According to PBEsol, CoFeInZr (space group F-43m) has a heat of formation of -0.21 eV atom⁻¹.
According to PBEsol, Mn2FeRh2CoAl2 (space group P-4m2) has a speed of sound (shear waves, polycrystal) of 3.441 km/s and a θD from the mean sound velocity of 496.3 K.